DFT results

formula  symmetry  functional  result
KLi2NpBr6  R3  r2SCAN+U  number of 3p electrons per potassium atom in filled states 6.0; K 3p-band center vs. VBM (occupied states) -12.88 eV; number of 6d electrons per neptunium atom in filled states 1.7; number of 5f electrons per neptunium atom in filled states 4.2; Np 5f-band center vs. VBM (occupied states) -0.29 eV; number of 4p electrons per bromine atom in filled states 5.5
LaPt2CuGa2  Cmmm  DFT (r2SCAN)  number of 3d electrons per copper atom in filled states 9.7; centre of gravity of the occupied Cu 3d states with respect to the Fermi energy -3.33 eV; number of 4s electrons per gallium atom in filled states 1.2; centre of gravity of the occupied Ga 4s states with respect to the Fermi energy -7.30 eV; number of 4p electrons per gallium atom in filled states 2.3; centre of gravity of the occupied Ga 4p states with respect to the Fermi energy -3.78 eV
Ca3Pd7Ag2  R-3m  DFT (r2SCAN)  number of 4d electrons per palladium atom in filled states 9.5; centre of gravity of the occupied Pd 4d states with respect to the Fermi energy -2.58 eV; number of 4d electrons per silver atom in filled states 9.9; centre of gravity of the occupied Ag 4d states with respect to the Fermi energy -4.83 eV
SrPmAgTe3  P21/m  r2SCAN+rVV10  number of 4d electrons per silver atom in filled states 9.9; Ag 4d-band center vs. VBM (occupied states) -4.19 eV; number of 5d electrons per promethium atom in filled states 2.0; number of 5s electrons per tellurium atom in filled states 1.8; Te 5s-band center vs. VBM (occupied states) -10.68 eV; number of 5p electrons per tellurium atom in filled states 4.9
V4GaSnN2  P-6m2  DFT (r2SCAN)  number of 5s electrons per tin atom in filled states 1.4; centre of gravity of the occupied Sn 5s states with respect to the Fermi energy -8.10 eV; number of 5p electrons per tin atom in filled states 2.8; centre of gravity of the occupied Sn 5p states with respect to the Fermi energy -4.17 eV; number of 2p electrons per nitrogen atom in filled states 4.1; centre of gravity of the occupied N 2p states with respect to the Fermi energy -6.13 eV
CaPd2Si2  I4/mmm  DFT (r2SCAN)  number of 4d electrons per palladium atom in filled states 9.3; centre of gravity of the occupied Pd 4d states with respect to the Fermi energy -3.95 eV; number of 3p electrons per silicon atom in filled states 3.1; centre of gravity of the occupied Si 3p states with respect to the Fermi energy -3.47 eV
Ni3Sb2  Ibam  DFT (r2SCAN)  number of 3d electrons per nickel atom in filled states 8.9; centre of gravity of the occupied Ni 3d states with respect to the Fermi energy -1.93 eV; number of 5s electrons per antimony atom in filled states 1.7; centre of gravity of the occupied Sb 5s states with respect to the Fermi energy -9.94 eV; number of 5p electrons per antimony atom in filled states 3.5; centre of gravity of the occupied Sb 5p states with respect to the Fermi energy -4.12 eV
Y6Co2Te  Immm  DFT (r2SCAN)  number of 4d electrons per yttrium atom in filled states 2.1; centre of gravity of the occupied Y 4d states with respect to the Fermi energy -1.56 eV; number of 3d electrons per cobalt atom in filled states 7.9; centre of gravity of the occupied Co 3d states with respect to the Fermi energy -1.88 eV; number of 5s electrons per tellurium atom in filled states 1.7; centre of gravity of the occupied Te 5s states with respect to the Fermi energy -12.77 eV
MnI2  P-3m1  r2SCAN+U+rVV10  number of 3d electrons per manganese atom in filled states 5.2; Mn 3d-band center vs. VBM (occupied states) -3.92 eV; number of 5p electrons per iodine atom in filled states 5.5; I 5p-band center vs. VBM (occupied states) -2.02 eV
LaCo6Si6  P6/mmm  DFT (r2SCAN)  number of 5d electrons per lanthanum atom in filled states 2.9; centre of gravity of the occupied La 5d states with respect to the Fermi energy -4.17 eV; number of 4f electrons per lanthanum atom in filled states 0.3; centre of gravity of the occupied La 4f states with respect to the Fermi energy -2.40 eV; number of 3d electrons per cobalt atom in filled states 8.0; centre of gravity of the occupied Co 3d states with respect to the Fermi energy -1.89 eV
Zr6ZnGa  Pm-3  DFT (r2SCAN)  number of 4d electrons per zirconium atom in filled states 3.2; centre of gravity of the occupied Zr 4d states with respect to the Fermi energy -1.45 eV; number of 3d electrons per zinc atom in filled states 9.9; centre of gravity of the occupied Zn 3d states with respect to the Fermi energy -7.01 eV; number of 4s electrons per gallium atom in filled states 1.2; centre of gravity of the occupied Ga 4s states with respect to the Fermi energy -6.81 eV
FrEuZnTe3  Cmcm  r2SCAN+rVV10  number of 5d electrons per europium atom in filled states 1.8; number of 4f electrons per europium atom in filled states 6.6; centre of gravity of the occupied Eu 4f states with respect to the Fermi energy -0.60 eV; number of 3d electrons per zinc atom in filled states 10; centre of gravity of the occupied Zn 3d states with respect to the Fermi energy -6.61 eV; number of 5s electrons per tellurium atom in filled states 1.8
CoRuGaGe  F-43m  DFT (r2SCAN)  number of 4p electrons per gallium atom in filled states 2.1; centre of gravity of the occupied Ga 4p states with respect to the Fermi energy -4.91 eV; number of 4s electrons per germanium atom in filled states 1.2; centre of gravity of the occupied Ge 4s states with respect to the Fermi energy -10.09 eV; number of 4p electrons per germanium atom in filled states 2.7; centre of gravity of the occupied Ge 4p states with respect to the Fermi energy -5.06 eV
Na2MnP5O15  P21/m  r2SCAN+U  number of 3d electrons per manganese atom in filled states 4.8; Mn 3d-band center vs. VBM (occupied states) -3.37 eV; number of 3p electrons per phosphorus atom in filled states 1.1; P 3p-band center vs. VBM (occupied states) -6.03 eV; number of 2p electrons per oxygen atom in filled states 5.0; O 2p-band center vs. VBM (occupied states) -3.22 eV
V7As4  C2/m  DFT (r2SCAN)  number of 3d electrons per vanadium atom in filled states 4.1; centre of gravity of the occupied V 3d states with respect to the Fermi energy -2.20 eV; number of 4s electrons per arsenic atom in filled states 1.5; centre of gravity of the occupied As 4s states with respect to the Fermi energy -12.64 eV; number of 4p electrons per arsenic atom in filled states 3.8; centre of gravity of the occupied As 4p states with respect to the Fermi energy -4.88 eV
AgSbO(SeO3)2  Cmcm  r2SCAN+rVV10  number of 4p electrons per selenium atom in filled states 2.0; Se 4p-band center vs. VBM (occupied states) -5.95 eV; number of 2p electrons per oxygen atom in filled states 4.8; O 2p-band center vs. VBM (occupied states) -3.93 eV
CuMnS2  Pmma  DFT (r2SCAN)  number of 3d electrons per copper atom in filled states 9.6; centre of gravity of the occupied Cu 3d states with respect to the Fermi energy -2.44 eV; number of 3d electrons per manganese atom in filled states 5.2; centre of gravity of the occupied Mn 3d states with respect to the Fermi energy -3.58 eV; number of 3p electrons per sulfur atom in filled states 4.9; centre of gravity of the occupied S 3p states with respect to the Fermi energy -3.83 eV
C8H15B9O2Ru  P21  r2SCAN+rVV10  number of 2p electrons per carbon atom in filled states 2.7; C 2p-band center vs. VBM (occupied states) -5.09 eV; number of 2p electrons per oxygen atom in filled states 4.4; O 2p-band center vs. VBM (occupied states) -5.76 eV
BaAg2Cl6  Immm  r2SCAN+rVV10  number of 4d electrons per silver atom in filled states 9.5; centre of gravity of the occupied Ag 4d states with respect to the Fermi energy -3.38 eV; number of 5p electrons per barium atom in filled states 6.0; centre of gravity of the occupied Ba 5p states with respect to the Fermi energy -11.36 eV; number of 3p electrons per chlorine atom in filled states 5.6; centre of gravity of the occupied Cl 3p states with respect to the Fermi energy -2.34 eV
Heusler HoPd2Sn  -  DFT (r2SCAN)  number of 5d electrons per holmium atom in filled states 2.1; centre of gravity of the occupied Ho 5d states with respect to the Fermi energy -2.98 eV; number of 4d electrons per palladium atom in filled states 9.3; centre of gravity of the occupied Pd 4d states with respect to the Fermi energy -3.30 eV; number of 5s electrons per tin atom in filled states 1.3; centre of gravity of the occupied Sn 5s states with respect to the Fermi energy -7.96 eV
Sc2Ni3In5  Cmc21  DFT (r2SCAN)  number of 5p electrons per indium atom in filled states 2.3; centre of gravity of the occupied In 5p states with respect to the Fermi energy -3.17 eV
CsGaSn2F8  P-1  DFT (r2SCAN)  number of 5s electrons per tin atom in filled states 1.6; Sn 5s-band center vs. VBM (occupied states) -3.47 eV; number of 5p electrons per tin atom in filled states 0.9; Sn 5p-band center vs. VBM (occupied states) -3.56 eV; number of 2p electrons per fluorine atom in filled states 5.6; F 2p-band center vs. VBM (occupied states) -3.99 eV
Ca3ScPt4  P4/mmm  DFT (r2SCAN)  number of 3d electrons per scandium atom in filled states 1.8; centre of gravity of the occupied Sc 3d states with respect to the Fermi energy -3.12 eV; number of 5d electrons per platinum atom in filled states 9.4; centre of gravity of the occupied Pt 5d states with respect to the Fermi energy -2.95 eV
VFeRh4Zn2  P4/mmm  DFT (r2SCAN)  number of 3d electrons per zinc atom in filled states 10; centre of gravity of the occupied Zn 3d states with respect to the Fermi energy -7.40 eV